Simulation summary

Formula	Space group	Case	Theory	Remark	Result
sinoite (Si2N2O)	-	Zn(Si), charge 0, spin 1, about C1 symmetry, nucleus: O with 2 Si at 1.61 to 1.63 Å, 2.66 Å from the atom with the most spin	DD-PBE0 on HSE06 geometries	-	isotropic ¹⁷O hyperfine constant A_iso -6.67 MHz; ¹⁷O anisotropic HFCC A_aniso (A∥ = A_iso + 2A_aniso) -1.99 MHz; quadrupolar coupling constant χ of oxygen-17 -5.21 MHz; ∫(ρ↑ − ρ↓) dV over the atom's Voronoi cell 0.021 electrons
α-cristobalite SiO2(101) surface with 4.9 single silanol groups per nm²	-	N atom (in C16H41HfN4; bonded to H, 2 C and Hf; donating an H bond to O) of reacted Hf(NEt2)4 (turned into C16H41HfN4 (with H from the slab, on O)), surface coverage 0.61 nm⁻²	HSE06 ΔSCF on r2SCAN+rVV10 geometries	not checked against measurements; other products may be lower	core-level N 1s binding-energy shift (relative to N bonded to 2 C and Hf in gaseous Hf(NEt2)4) 2.23 eV
adsorbed arsenic atom on freestanding single-layer arsenene (β phase)	-	-	HSE06	depends on the cell's size; not checked against measurements	binding energy of the free neutral atom to the sheet (positive if bound) 1.25 eV
F-covered amorphous HfO2 (6.7 F atoms/nm²)	-	reaction Hf* + 4 F* + 4 Zn(C2H5)2(g) → Hf vacancy + Hf(C2H5)4(g) + 4 ZnF(C2H5)(g) at a top Hf atom (originally bonded to 5 F and 1 O), cell area 1.19 nm²	HSE06-D3(BJ)//r2SCAN+rVV10	r2SCAN+rVV10 missed its lab check on which materials etch; one patch of a glass that a learned potential made; the surface is metastable, as it has a lower form	energy change of the overall reaction per etched atom 8.79 eV
(2×2)-O/Ru(0001) (0.25 ML, hcp hollow)	-	surface O atom (bonded to 2 Ru, and to Hf of the adsorbate; 0.5 Å above the adsorbate-free surface's top heavy atom) beside intact adsorbed HfI4, surface coverage 0.99 nm⁻²	r2SCAN ΔSCF on r2SCAN+rVV10 geometries	its lab check passed, but had no case like this; partly dissociated, with a bond stretched by over 18%; a bond of the surface opens	O 1s core-electron binding energy (CEBE) from EF on a scale anchored to one measured line 529.98 eV
Si dangling bond (backed by three O) near the interface of nitrided SiO2 on Si0.75Ge0.25(110) strained to Si	-	6.1 Å into the amorphous SiO2 from interface 1, Fermi level at the VBM of Si0.75Ge0.25, against H2 molecules	r²SCAN	one site in one model; a lower electronic state wasn't relaxed; not checked against measurements	formation energy starting from the H-saturated site, charge state q = -1 3.26 eV
gas-phase ion-pair formation e⁻ + YCl2(OMe) → YCl2⁺ + OCH3⁻ + e⁻	-	-	B2GP-PLYP-D3(BJ)//ωB97X-D3(BJ)	not checked against measurements	thermodynamic threshold (T = 0 K) 10.17 eV
3C-SiC	F-43m	Co on C's site	DD-RSH-CAM	a lower state may be missing; this method missed its lab check on levels	luminescence band width at 300 K for capture of a hole by the defect with charge +1 0.46 eV
reaction Ni(Me-amd)2* + H* → Ni(Me-amd)* + HMe-amd* on Si-terminated NiSi2(111)	-	HMe-amd: N,N'-dimethylacetamidine, Me-amd: N,N'-dimethylacetamidinate	harmonic transition-state theory on optB88-vdW//rev-vdW-DF2	the same calculation in rev-vdW-DF2 missed its lab check on barriers; the saddle is only one stage's, and another may be higher; DFT didn't follow the whole path	log10 of the forward reaction rate per site in s⁻¹ at unit coverages and 200 °C -0.7; log10 of the forward reaction rate per site in s⁻¹ at unit coverages and 300 °C 1.7; log10 of the forward reaction rate per site in s⁻¹ at unit coverages and 400 °C 3.4; base-10 logarithm of the per-site reverse rate constant in s⁻¹ at 300 °C and unit coverages -2.5
alpha-SnO	-	Pd(i)	r2SCAN+rVV10	-	nearest-neighbour Pd–Sn distance, charge state 0 2.49 angstrom
surface reaction (CH3)3CN(ads) → CH3C(CH2)(CH3)N(ads) + H(ads) on the Mo/N-terminated (001) plane of β-Mo2N	-	-	harmonic transition-state theory on rev-vdW-DF2	this method missed its lab check on barriers	log10 of the forward rate constant in s⁻¹ at 200 °C 5.5; log10 of the forward rate constant in s⁻¹ at 300 °C 6.8; log10 of the forward rate constant in s⁻¹ at 400 °C 7.7; base-10 logarithm of the per-site reverse rate constant in s⁻¹ at 300 °C and unit coverages 5.2
zircon (ZrSiO4)	-	V(O)-V(O) pair, charge-state-specific ground-state geometry	HSE06	the supercell may bias an open shell's anisotropy; not checked against measurements	formation energy shift per percent of tensile biaxial (001) strain, q = +1, at EF = EV -12 meV/%; minimum ∂E_form/∂ε over orientations, uniaxial tension along [100] with lateral relaxation, charge state +1, Fermi level at Ev -36 meV/%; max. dE_f/dε over orientations (uniaxial stress ∥ [100], tensile ε > 0, q = +1, EF = E_VBM) 24 meV/%